Simulation summary

We ran DFT-r2SCAN on hexagonal MnFeP and found that its magnetization M is 1.50 Bohr magnetons per atom.